First-principles data

Calculations on La2AgZn (P4/mmm) with BLYP yield a formation energy of -0.33 eV per atom. Calculations on TaNb2P3 (Fdd2) with PBE yield a formation energy of -1.02 eV per atom. With PET-OMat-S (machine-learned potential), we obtain for LuSc4N5 (I4/m, no. 87) a formation energy of -1.95 eV per atom. Calculations on NbV3O8 (Cmmm) with PBEsol yield a formation energy of -2.53 eV per atom. Calculations on NbMo3S4Se4 (P3m1) with PBE+D3(BJ) yield a formation energy of -0.89 eV per atom. Calculations on Fe4Co3 (R3, no. 146) with PBE yield a formation energy of 0.07 eV per atom. With PBE+U, we obtain for InMnNb2O8 (C2/c, no. 15) a formation energy of -2.61 eV per atom. With PET-MAD-S 1.6 (machine-learned potential), we obtain for Au2PbP2 (Cmcm, no. 63) a formation energy of -0.17 eV per atom. Calculations on YSc2AlN4 (I-4m2) with PBEsol (remark: doubtful: it includes the strain energy of another functional's geometry) yield a formation energy of -1.71 eV per atom. With SCAN, we obtain for VNbO4 (Pc, no. 7) (remark: doubtful: it includes the strain energy of another functional's geometry) a formation energy of -2.88 eV per atom. With PBE, we obtain for ZrTi2Mo3N6 (P3m1) a formation energy of -0.89 eV per atom. With PBEsol, we obtain for Hf6ReGa2 (P-62m, no. 189) a formation energy of -0.32 eV per atom. Calculations on CdP2 (Pna21, no. 33) with PBE yield a formation energy of -0.16 eV per atom. Calculations on GaAlSb2 (R3m, no. 160) with PET-OMAD-S (machine-learned potential) yield a formation energy of -0.12 eV per atom. Calculations on Li4V2Ga (Pbam, no. 55) with PBE yield a formation energy of 0.32 eV per atom. With PBEsol, we obtain for Ba2SnTiO6 (P4mm) (remark: doubtful: it includes the strain energy of another functional's geometry) a formation energy of -2.77 eV per atom. Calculations on tetragonal SnP with PBEsol yield a formation energy of -0.07 eV per atom. With LAK, we obtain for LiBiV4O12 (P-1, no. 2) a formation energy of -2.43 eV per atom. With LDA, we obtain for BiSbTe3 (C2/m, no. 12) (remark: doubtful: it includes the strain energy of another functional's geometry) a formation energy of -0.08 eV per atom. Calculations on Fe3Co2Pt (P4/mmm, no. 123) with PBE yield a formation energy of -0.09 eV per atom. Calculations on NbMoSe3Te (P3m1) with vdW-DF-cx yield a formation energy of -0.65 eV per atom. With r2SCAN, we obtain for Tl3AsSe3 (R3m, no. 160) a formation energy of -0.38 eV per atom. Calculations on Rb2PbSnCl6 (P4/mmm) with PBE yield a formation energy of -1.46 eV per atom. Experiment gives SiC (β, cubic, F-43m) a formation enthalpy of -65.3 kJ/mol, or -0.338 eV/atom (298 K). With PW91, we obtain for SiC (P63/mmc, no. 194) a formation energy of 0.58 eV per atom.